| compound | symmetry | case | functional | volume per atom [Å3/atom] |
|---|---|---|---|---|
| YLuAl2O6 | P-3m1 | (0001) plane strained biaxially by +2% | MACE-MPA-0 (machine-learned potential) | 11.9 |
| TaNb4N5 | Cm | -1.5% biaxial strain in the (001) plane | PET-MAD-S 1.6 (machine-learned potential) | 10.7 |
| HFeSe2 | Pnnm | (001) plane strained biaxially by +1.6% | DFT (PBEsol) | 13.9 |
| GeSi3 | R3m | - | DFT (PBEsol) | 20.6 |
| K4SnS4 | P-43m | - | PET-MAD-S 1.6 (machine-learned potential) | 30.4 |
| Cs2AgScF6 | Fm-3m | - | DFT (PBEsol) | 17.7 |
| GaAl2As3 | P3m1 | - | GFN1-xTB (tight binding) | 22.4 |
| ThCr2Si2-type BaCo2As2 | I4/mmm | - | DFT (PBE) | 19.9 |